First-principles data

| Formula | System | Functional | Remark | Electron affinity χ [eV] |
|---|---|---|---|---|
| PtSSe | two-dimensional crystal, biaxially strained in plane by +1% | PBEsol | - | 4.42 |
| InGaSeTe | sheet, +1.2% biaxial strain in its plane | LDA | doubtful | 4.84 |
| As$_{2}$S$_{3}$ (arsenious sulfide) | two-dimensional crystal, uniaxial strain ε$_{yy}$ = -1%, y in-plane and ⊥ shortest lattice vector | HSE06@PBE | - | 3.08 |
| GeSe | sheet, +3% biaxial strain in its plane | r²SCAN | - | 3.59 |
| ordered W$_{0.5}$Mo$_{0.5}$Te$_{2}$ | two-dimensional crystal, biaxially strained in plane by -1.6% | LDA | - | 3.81 |
| Bi2Se3 | sheet | vdW-DF | - | 5.22 |
| ordered BiBr$_{0.5}$I$_{0.5}$Cl$_{2}$ | two-dimensional crystal, biaxially strained in plane by +0.5% | PBE | doubtful | 4.22 |
| MgBr$_{2}$ (magnesium dibromide) | two-dimensional crystal | HSE06@PBE | - | 2.55 |